Computed values

Q: What does B2GP-PLYP-D3(BJ)//ωB97X-D3(BJ) give for gaseous MnCp(CO)(NCMe) (name: (acetonitrile)(carbonyl)(cyclopentadienyl)manganese) (remark: not checked against measurements; a ground state's spin is unsure; spin-contaminated)?
A: The vertical ionization energy is 5.50 eV, the adiabatic ionization energy is 4.90 eV and the anion vertical detachment energy (the anion is rearranged) is 1.34 eV.

Q: What does BEEF-vdW on rev-vdW-DF2 geometries give for an ordered monolayer of the thiol C6H6S (R-SH → RS* + H*, R = phenyl, H* on a surface anion) on clean rutile SnO2(110) (grafting density 2.33 molecules/nm², 1 per simulation cell) (remark: not checked against measurements; sensitive to the slab's thickness)?
A: The reaction energy per molecule (from the uncoated surface and the gas, negative if favourable) is -1.88 eV.

Q: What does CCSD(T)//ωB97X-D3(BJ) give for the gas-phase ion-pair formation e⁻ + InMe2(tBu) → InMe(tBu)⁺ + CH3⁻ + e⁻ (remark: not checked against measurements)?
A: The thermochemical threshold energy at 0 K is 8.27 eV.

Q: What does rev-vdW-DF2 on r2SCAN+rVV10 geometries give for the reaction La-O + CH3OH → La-OCH3 + H-O of one molecule with one La-O bond in amorphous LaAlO3 (mean over 3 typical bonds) (remark: the same calculation in r2SCAN+rVV10 missed its lab check on reaction energies; a learned potential made the glass; the search is unsure in glasses with a metal; many such bonds gave no path; at some sites the attacked bond doesn't fully break; at some sites it includes a lasting rearrangement of the glass)?
A: The reaction energy (from the free gas and the empty glass, negative if favourable) is 1.71 eV.

Task: estimate the RPBE at r2SCAN's lattice result for Zr on Y's site next to interstitial H in cubic Y2O3 (Ia-3) (charge -1, C1 symmetry).
Answer: mean distance from H to 4 Y neighbours (for the defect's H) 2.305 Å

Task: estimate the DD-PBE0 on HSE06 geometries result for the (N_O–B_Mg) defect complex in B1 MgO (charge +1, spin 1/2, about Cs symmetry, nucleus: Mg with 5 O at 2.04 to 2.13 Å and 1 N at 2.25 Å, 2.25 Å from the atom with the most spin, mean of 2 alike) (remark: this charge is never the stable one).
Answer: quadrupole coupling eQVzz/h of ²⁵Mg 4.51 MHz and net spin on the atom (in its Voronoi cell) 0.009 electrons

Q: What does PBEsol on r2SCAN geometries give for Nb on W's site in amorphous W64B20N16 (mean over sites) (remark: not checked against measurements; a learned potential made the glass; sites were chosen for an easy hop of the host's atom)?
A: The binding energy to a neighbouring W vacancy (positive if they attract) is 0.46 eV, the barrier to hop into a neighbouring W vacancy is 0.46 eV and the activation energy of the vacancy hop relative to W's own (barrier difference less binding) is -0.73 eV.

Q: What does r2SCAN+rVV10 give for the band of the antisymmetric Mo-Cl stretch of Cl bonded to Hf and Mo (one mode per cell) at the reacting site after the step O-H* + MoOCl4 → O-MoOCl3* + HCl on (-111) facet of monoclinic HfO2 hydroxylated to 2.3 terminal and 2.3 bridging OH sites per nm² (cell covering 1.3 square nanometres) (remark: such values missed their lab check in r2SCAN+rVV10; other bonds also changed, which the equation doesn't show; the product may have lower forms; less sure, as it couples to atoms that were held)?
A: The harmonic wavenumber is 354 cm-1 and the harmonic wavenumber with D in place of H is 353 cm-1.

Task: estimate the DFT-PBEsol result for W diffusion along the Σ11 (113)[1-10] symmetric tilt grain boundary in bcc Mo (remark: the same calculation in r2SCAN missed its lab check).
Answer: energy of the substitutional W above the most stable state of W there 0.00 eV and energy of the W interstitial or interstitialcy above the most stable state of W there 1.19 eV

Q: What does DFT-r2SCAN give for Cu on Ta's site in Ta4N3 (I4/mmm) (vacancy-ordered rock-salt structure, the lowest of the inequivalent sites)?
A: The Bader charge of Cu is 0.16 e, the magnetic moment of Cu is 0 μB, the relaxation volume is -0.8 Å³, the shortest Cu-N distance is 2.31 Å and the shortest Cu-Ta distance is 2.65 Å.

Q: What does PBEsol ΔSCF on r2SCAN+rVV10 geometries give for a Co atom (in C12H10Co2O6; bonded to 6 C and Co) of reacted dicobalt hexacarbonyl tert-butylacetylene (rearranged) on surface-hydroxylated m-ZrO2(-111) (4.5 OH_br/nm²) (θ = 0.75 nm⁻²) (remark: not checked against measurements; other products may be lower; less sure for a transition metal in a compound)?
A: The core-level Co 2p3/2 binding-energy shift (relative to Co bonded to 5 C and Co in gaseous CCTBA) is -0.90 eV.

Q: What does HSE06 ΔSCF on r2SCAN+rVV10 geometries give for a surface Zn atom (bonded to 3 O, and to N of the adsorbate; 1.0 Å below the adsorbate-free surface's top heavy atom) beside intact adsorbed HfCp(NMe2)3 on hydroxylated wurtzite ZnO(0001), with 5.6 bridging OH per nm² (coverage 0.92 per nm²) (remark: its lab check passed, but had no case like this; the slab has an unscreened polarization field; partly dissociated, with a bond stretched by over 18%; the slab's own field lowers the top's lines by roughly 0.2 eV against the substrate's; a bond of the surface opens; less sure, as electrons probably drifted into a level that the hole pulls down)?
A: The core-level Zn 2p3/2 binding-energy shift (relative to the substrate's own line) is 0.11 eV.

Task: estimate the HSE06-D3(BJ)//r2SCAN+rVV10 result for the reaction NH2* + H* → NH3(g) (recombinative desorption) at two neighbouring top atoms (In-NH2 and In-H) on otherwise H-covered InN(0001) (H on three top atoms in four, 1.30 nm² cell) (remark: r2SCAN+rVV10 missed its lab check on barriers; a structure isn't fully relaxed; its electronic state is in doubt; the surface rearranged as it relaxed).
Answer: reverse barrier (from the adsorbed products) 1.48 eV and overall barrier (largest rise from any state to a later one, desorption included) 1.44 eV

Task: estimate the DFT-HSE06 result for the (C_Si–Al_Si) defect complex in β-Si3N4 (N↑ − N↓ equivalent to 1 μB at q = 0 and 0 μB at q = -1, higher-lying local minimum at q = -1).
Answer: transition level above valence band (0/-1) 1.68 eV and transition level below conduction band (0/-1) 4.09 eV

Task: estimate the DFT-r2SCAN result for an O atom (bonded to 3 In and 1 Ga; 2.46 Å from the defect) at an O vacancy with one H 3.7 Å away (charge -1; as H on metal; the missing O was bonded to 4 In; the metals nearest to the vacant site are Ga at 1.7 Å, In at 1.7 Å, In at 1.8 Å, In at 3.2 Å and Zn at 3.6 Å) in amorphous In-Ga-Zn oxide (In:Ga:Zn = 4:1:1) (remark: not checked against measurements; a learned potential made the glass; it may ionize in a larger cell; metals trap two of the electrons, and in HSE06 such forms are almost never as stable as charge +1; without the cell's charged background, about 0.2 eV higher per unit of positive charge; with the core hole its sign may differ).
Answer: initial-state O 1s binding-energy shift (relative to its element's mean in the defect-free film) 0.07 eV and initial-state O 1s binding-energy shift (relative to the same atom without the defect) -0.26 eV

Q: What does r2SCAN on r2SCAN+rVV10 geometries give for an O atom (in C4H11O3Si; bonded to H and Si; accepting an H bond from O, donating an H bond to O) of the adsorbed product of the step O-Si(OEt)3* + H2O → O-Si(OH)(OEt)2* + EtOH (earlier: Si(OEt)4 binds at O-H and loses OEt as EtOH) on a-InGaZnO4 with OH coverage of 6.9 nm⁻² (θ = 0.86 nm⁻²) (remark: one small patch, and a learned potential made the glass; the surface is metastable, as it has a lower form; the product may have lower forms)?
A: The Bader charge of O (ground state) is -1.51 e, the Bader charge of O (with the core hole, counting its charge) is -1.08 e and the adsorbate's gain of Bader electrons with the core hole (which overstates the charge transfer) is 0.18.

Task: estimate the PBEsol on r2SCAN geometries result for Fe migration by the vacancy mechanism in NbAl3 (I4/mmm) (on Al's site, paired with a vacancy of Al) (remark: the same calculation in r2SCAN missed its lab check).
Answer: activation energy of diffusion at a fixed vacancy concentration 1.13 eV

Q: What does DFT-HSE06 give for the point defect He_i in θ-Al2O3 (#12) (in the energetically most favorable arrangement on its migration route) (remark: not checked against measurements)?
A: The lowest principal value of the elastic dipole (positive if it expands the crystal) (charge 0) is 2.7 eV, the middle principal value of the elastic dipole (positive if it expands the crystal) (charge 0) is 5.1 eV and the highest principal value of the elastic dipole (positive if it expands the crystal) (charge 0) is 7.9 eV.

Task: estimate the PBEsol (partly with r2SCAN force constants) + T-matrix and Boltzmann transport result for the point defect Mo_Si in 4H-SiC (4H polytype, quasi-cubic silicon site, q = +1, 1 unpaired spin, without phonon-carrier scattering, defect density 1e20 cm⁻³) (remark: the same calculation in r2SCAN missed its lab check on dopants that give free carriers; the defect's scattering is probably a little low; leaves out scattering by the defect's spin or reorientation; rough, as its electronic state depends on the k-points; the force constants are rough; sensitive to a small gap between the defect's levels).
Answer: mean phonon-defect scattering rate from the force-constant change alone (2 THz) 0.33 ns⁻¹, mean phonon-defect scattering rate from the force-constant change alone (3 THz) 1.8 ns⁻¹, mean phonon-defect scattering rate from the force-constant change alone (4 THz) 7.0 ns⁻¹, mean phonon-defect scattering rate from the force-constant change alone (6 THz) 120 ns⁻¹, mean phonon-defect scattering rate from the force-constant change alone (8 THz) 100 ns⁻¹ and mean phonon-defect scattering rate from the force-constant change alone (12 THz) 55 ns⁻¹

Q: What does PBEsol on r2SCAN geometries give for Ti on Nb's site in amorphous Ni60Nb40 (mean over sites) (remark: the same calculation in r2SCAN missed its lab check; a learned potential made the glass; only 2 sites gave a value; sites were chosen for an easy hop of the host's atom)?
A: The activation energy of the vacancy hop relative to Nb's own (barrier difference less binding) is -0.27 eV.

Q: What does rev-vdW-DF2//r2SCAN+rVV10 give for the etch step (*AsH)(*Cl)GaCl2 → the surface without it + GaCl3(g) (GaCl3 leaving; once the site has reacted with 3 HCl) on bare (110)-oriented In0.5Ga0.5As substrate (computational cell spanning 1.46 nm² in the surface plane) (remark: not checked against measurements; the alloy is an ordered stand-in)?
A: The reaction energy (to the separated products) is 1.41 eV.

Q: What does r2SCAN+rVV10 on rev-vdW-DF2 geometries give for an ordered monolayer of the alkyne C10H18 (R-C≡CH → RCC* + ½ H2, R = octyl) on pristine (111) facet of Ir (remark: not checked against measurements; a thicker slab probably binds a little more strongly; a small difference, which magnifies errors)?
A: The reaction energy per added molecule (on going from 3.93 to 4.49 per nm², negative if favourable) is -1.9 eV and the reaction energy per added molecule (on going from 4.49 to 5.24 per nm², negative if favourable) is -0.8 eV.

Task: estimate the r2SCAN with HSE06 band edges result for a vanadium substitutional on silicon in hafnon (HfSiO4) (remark: this method missed its lab check).
Answer: highest stable charge 1 e and lowest stable charge -2 e

Q: What does harmonic transition-state theory on RPBE//rev-vdW-DF2 give for the reaction SiH4* + F* → SiH3* + HF* on Si-terminated PtSi(011) (axes b < a < c) precovered with 5.1 F per nm² (1.58 nm² of surface per periodic cell) (remark: it may split as it lands; the surface itself rearranges; the barrier may be too high, as the path starts above the reactants' lowest state)?
A: The log10 of the forward rate constant in s⁻¹ (200 °C, per site at unit coverages) is -10.5, the log10 of the forward rate constant in s⁻¹ (300 °C, per site at unit coverages) is -6.6 and the log10 of the forward rate constant in s⁻¹ (400 °C, per site at unit coverages) is -3.8.

Task: estimate the DFT-r2SCAN result for cleavage through a sheet of Cd on Cu sites in the (100) plane of Cu (Fm-3m) (3.92 Cd per nm² or 1 per 4 primitive cells of the plane, neutral cell, cut between atomic planes 1.79 Å apart) (remark: this method missed its lab check).
Answer: change in the relaxed work of separation per Cd atom (its segregation energy from the crystal to the new surface, negative if it embrittles) -1.06 eV and relative change in the relaxed work of separation (from the pure crystal's) -19.2 %

Task: estimate the DFT-r2SCAN result for the (Sc_Al–Ca_Al) defect complex in wurtzite AlN (in the q = -1 charge state) (remark: such values missed their lab check, which had only other elements).
Answer: initial-state Al 2p binding-energy shift from the perfect crystal (one atom 2.7 Å from the defect's centre) -0.75 eV, initial-state Al 2p binding-energy shift from the perfect crystal (one atom 2.8 Å from the defect's centre) -0.74 eV, initial-state Al 2p binding-energy shift from the perfect crystal (one atom 3.8 Å from the defect's centre) -0.21 eV, initial-state Al 2p binding-energy shift from the perfect crystal (one atom 4.1 Å from the defect's centre) -0.44 eV and initial-state Al 2p binding-energy shift from the perfect crystal (mean over 2 atoms 4.4 Å from the defect's centre) -0.33 eV

Q: What does DFT-r2SCAN give for the (H_i–N_O) defect complex in rutile GeO2 (charge 0, Cs symmetry, atom: the defect's N, with 1 H and 3 Ge as neighbours)?
A: The on-site force constant (stiffest axis, with all other atoms held) is 49.4 eV/Å², the on-site force constant (middle axis, with all other atoms held) is 32.8 eV/Å² and the on-site force constant (softest axis, with all other atoms held) is 24.9 eV/Å².

Q: What does PBEsol on r2SCAN geometries give for vacancy-mediated migration of niobium in HfC (#225) (substitutional on the Hf site, paired with V_Hf) (remark: not checked against measurements; activation energies built on it missed their lab check)?
A: The migration barrier (in all three dimensions) is 6.26 eV and the top of the highest hop in which the guest moves (above the lowest guest-vacancy pair) is 6.28 eV.

Task: estimate the LAK on r2SCAN geometries result for an O atom (bonded to 1 In and 2 Ga; 3.10 Å from the defect) at an O vacancy (charge 0; the missing O was bonded to 3 Ga; nearest metals Ga at 1.7 Å, Ga at 2.2 Å, Ga at 2.2 Å, Ga at 3.4 Å and Ga at 3.5 Å) in amorphous indium-gallium oxide (1:5 In:Ga) (remark: such values missed their lab check; a learned potential made the glass; includes a lasting rearrangement of the glass).
Answer: quadrupole coupling C_Q of ¹⁷O 3.31 MHz

Task: estimate the r2SCAN+rVV10 result for the band of the O-H stretch of weakly hydrogen-bonded OH bonded to Hf and Si (one mode per cell) at the reacting site after the step O-H* + O-Hf(OMe)3* → (O)2Hf(OMe)2* + MeOH (earlier: Hf(OMe)4 monomer binds at O-H and loses OMe as MeOH) on a-SiO2 surface at a coverage of 4.1 OH/nm² (cell covering 1.5 square nanometres) (remark: such values missed their lab check in r2SCAN+rVV10; one small patch, and a learned potential made the glass; the product may have lower forms; rough for a hydrogen-bonded group).
Answer: anharmonic wavenumber (Morse estimate) 3520 cm-1

Q: What does HSE06 ΔSCF on r2SCAN geometries give for a Ga atom (neighbours O at 1.81, 1.83, 1.84 and 1.90 Å; nearest metal Zn at 3.00 Å) in non-crystalline In–Ga–Zn oxide with [In]:[Ga]:[Zn] = 3:2:1 (non-defective cell, melt-quench realization 7) (remark: not checked against measurements; a learned potential made the glass)?
A: The core-level Ga 2p binding-energy shift (relative to its element's mean in the defect-free film) is 0.21 eV.

Task: estimate the r2SCAN+rVV10 result for rock-salt AlN co-doped with 8.33 at.% Sr and 8.33 at.% Zr (cation basis) (relaxed lattice parameters and positions (zero stress), one Al40Sr4Zr4N48 SQS, no configurational averaging).
Answer: effective coordination number of Al 5.2, mean bond length of Al 2.029 Å, effective coordination number of Zr 5.7, mean bond length of Zr 2.172 Å, effective coordination number of Sr 5.9 and mean bond length of Sr 2.380 Å